Experimentally, NaBr (rock-salt, Fm-3m) at ambient pressure has a band gap of 7.5 eV (approximate). We ran PBE0@PBE on rocksalt sodium bromide (at p = 1.5 GPa) and found that its calculated minimum direct band gap is 6.306 eV.
When Ni2CoSi6 (Immm) is calculated with PBEsol, the atomic volume is 12.7 A^3/atom.
When Sn5Ge3C2 (Cm) is calculated with PBEsol, the atomic volume is 23.2 A^3/atom.
When SnSiC2 (P-6m2) (on the lattice of GeSiC2) is calculated with rev-vdW-DF2, the c11 is 572.0 GPa, the c12 is 424.3 GPa, the c13 is 29.87 GPa, the c33 is 35.28 GPa and the c44 is -18.04 GPa.
When KLaZr2O6 (Fm-3m) is calculated with PBE, the D_calc is 5.251 g cm⁻³, the mean nearest-neighbour (NN) spacing is 2.254 Å, the unit-cell edge length a is 8.327 Å and the average of the 6 shortest interatomic distances from the Zr site is 2.082 Å.
When BaTiPCl (R3m) is calculated with PBEsol, the D_calc is 4.562 g cm⁻³, the mean nearest-neighbour (NN) spacing is 2.677 Å, the unit-cell edge length a is 3.848 Å, the cell length c is 21.43 Å and the average of the 6 shortest interatomic distances from the Ti site is 2.623 Å.
When Rb2Cu2Cl3Br3 (Cm) (on the lattice of Cs2Cu2Cl3Br3) is calculated with LDA (remark: doubtful), the density of states within about 0.2 eV of the Fermi energy is 0.754 states/eV per atom and the highest spin moment of any atom is 0.000 μ_B.
When AgSc2KTe4 (P2/m) is calculated with PET-MAD-S 1.6 (machine-learned potential), the enthalpy of formation is -1.16 eV/atom.